Within rev-vdW-DF2, the band of the Si-O stretch of O bonded to Hf and Si (mixed with the Hf-O stretch of O bonded to Hf and Si; one mode per cell) at the reacting site before the step O-HfCl3* + H2 → O-HfHCl2* + HCl (earlier: HfCl4 binds at O-H and loses Cl as HCl) on hydroxylated α-cristobalite SiO<sub>2</sub>(101) (single silanols, 4.9 OH/nm²) (computational cell 1.6 nm² in area) (remark: such values missed their lab check in r2SCAN+rVV10) is found to have a wave number (harmonic) of 997 cm⁻¹.